First-principles data

diamond cubic Si [Fd-3m], substitutional Ga impurity adjacent to a Cr interstitial, charge +1, spin 2, about Cs symmetry, nucleus: Si with 4 Si at 2.33 to 2.36 Å, 4.88 Å from the atom with the most spin by HSE (remark: the isotropic part lacks core polarization) -> isotropic ²⁹Si hyperfine parameter A_iso -6.42 MHz, ²⁹Si anisotropic hyperfine parameter b (with A∥ = a + 2b) -0.69 MHz
4H-SiC, S substitutional on C adjacent to a vanadium substitutional on Si, 4H polytype, charge 0, spin 3/2, on the quasi-cubic site of C and the quasi-cubic site of Si, about Cs symmetry, nucleus: Si with 4 C at 1.83 to 1.93 Å, 2.71 Å from the atom with the most spin, mean of 2 alike by PBEsol on HSE06 geometries (remark: the isotropic part lacks core polarization) -> isotropic ²⁹Si hyperfine parameter A_iso -10.7 MHz, ²⁹Si anisotropic hyperfine parameter b (with A∥ = a + 2b) -0.44 MHz